First-principles data

| crystal | symmetry | functional | result |
|---|---|---|---|
| orthorhombic Ag2 Fr2 Se4 Ti1 | #21 | r2SCAN + spin-orbit coupling | valence spin splitting 17 meV; conduction spin splitting 0.00 meV; conduction spin splitting coefficient α 0.06 eV Å |
| trigonal Bi2 Cs3 La1 O6 | #164 | r2SCAN+rVV10 | nearest neighbours (Bi–O) 2.05 Å; nearest neighbours (La–O) 2.41 Å; nearest neighbours (Cs–O) 3.14 Å |
| monoclinic Bi1 Cr1 I6 | #5 | r2SCAN+U+rVV10 | net moment 0.4 μB per atom |
| tetragonal Al1 Sc3 Zn2 | #123 | DFT (r2SCAN) | net moment 0.0 μB per atom |